Calculated properties

- rhombohedral Cu$_{3}$CaSe$_{3}$ in R$\bar{3}$, no. 148: DFT-r2SCAN E$_{f}$ -0.75 eV per atom
- triclinic C$_{6}$H$_{8}$N$_{2}$O$_{2}$S in P$\bar{1}$, no. 2: DFT-HSE06 calculated E$_{gap}$ 3.70 eV
- triclinic Zr$_{3}$Y$_{4}$O$_{12}$ in P$\bar{1}$, no. 2: GW (G0W0 from r2SCAN) calculated E$_{g}$^dir 6.47 eV, quasiparticle residue at the top of the valence band 0.77, QP weight at the CBM 0.82, calculated band-gap energy (incl. SOC) 6.39 eV, calculated SOC-corrected minimum direct gap 6.47 eV
- monoclinic WGd$_{2}$O$_{6}$: DFT-r2SCAN per-atom electron population of the occupied Gd(5d) states 1.1, normalized first moment of the occupied Gd 5d projected density of states about the VBM -2.99 eV, per-atom electron population of the occupied Gd(4f) states 7.1, normalized first moment of the occupied Gd 4f projected density of states about the VBM -2.47 eV, per-atom electron population of the occupied W(5d) states 3.1, normalized first moment of the occupied W 5d projected density of states about the VBM -4.94 eV
- orthorhombic BaAgCs$_{2}$Br$_{5}$ in Cmc2$_{1}$, no. 36: r2SCAN+rVV10 electron effective mass m* 0.41 mₑ
- orthorhombic AuCa in Pnma, no. 62: DFT-r2SCAN DOS(E$_{F}$) (with SOC) 0.53 per eV per atom
- rhombohedral ZnAg$_{4}$Mg$_{2}$Ca in R$\bar{3}$m, no. 166: DFT-r2SCAN V$_{zz}$ at the Ca nucleus -0.87 ×10²¹ V/m², Ca-site field-gradient asymmetry parameter 0.00, Ca quadrupolar coupling constant C$_{Q}$ (absolute value) 0.860 MHz, highest pure quadrupole resonance frequency of calcium 0.184 MHz, V$_{zz}$ at the Mg nucleus 1.08 ×10²¹ V/m², Mg-site field-gradient asymmetry parameter 0.00
- BiAl2Sr5 in I4/mcm: DFT-r2SCAN Bi quadrupolar coupling constant C$_{Q}$ (absolute value) 51.2 MHz, highest pure quadrupole resonance frequency of bismuth 8.53 MHz